We ran r²SCAN+rVV10 on hexagonal PbI2(0001) [4H polytype] on top of rhombohedral RbDyO2(0001) and found that its work of interfacial separation is 0.194 J/m², its minimum interfacial distance is 3.67 Å and its potential step due to the interface dipole is 2.03 eV.

When cubic ScSb(100) on top of cubic NaBr(100) is calculated with r²SCAN+rVV10 (remark: this method failed a lab check: work of separation), the work of interfacial separation is 0.629 J/m².

When orthorhombic Pd3B(001) on top of cubic ZnS(110) is calculated with r²SCAN+rVV10 (remark: this method failed a lab check: work of separation), the work of interfacial separation is 1.37 J/m².

We ran HSE06 with spin–orbit coupling on the Si–SiGe (Ge content 15.625%) heterointerface (substrate: Si0.75Ge0.25(001)) and found that its barrier height for electrons going from the first layer to the second layer is 0.127 eV, its barrier height for holes going from the first layer to the second layer is -0.0784 eV, its computed energy gap of the first layer is 0.961 eV and its computed energy gap of the second layer is 1.01 eV.